{"compound": "low-cristobalite SiO2 (101) facet terminated by single silanols at 4.9/nm²", "system": "C atom (in C4H15HfN2O3Si; bonded to 3 H and N; C-N 1.45 Å) of the adsorbed product of the step Hf-O-H* + SiH(NMe2)3 → Hf-O-SiH(NMe2)2* + HNMe2 (earlier: HfCl4 binds at O-H and loses Cl as HCl, then H2O replaces the grafted group's Cl with OH, releasing HCl (three times)), areal coverage of 0.61 per square nanometer", "method": "PBEsol ΔSCF on r2SCAN+rVV10 geometries", "remark": "not checked against measurements; the product may have lower forms", "C 1s CLS (ref.: C bonded to 3 H and N in SiH(NMe2)3 gas) [eV]": -0.15}